Simulation summary

HSE run on diamond cubic Si (Fd-3m), Au on Si's site next to interstitial H, charge +1, spin 1/2, about C1 symmetry, nucleus: Au with 1 H at 1.73 Å and 4 Si at 2.36 to 2.60 Å, part of the defect, 2.49 Å from the atom with the most spin (remark: transition-metal guests' couplings missed their lab check; rough, as it's sensitive to the k-mesh) finished: ¹⁹⁷Au Fermi contact term a_iso = -31.5 MHz, dipolar part T of the ¹⁹⁷Au hyperfine coupling (A∥ = a_iso + 2T) = 18.1 MHz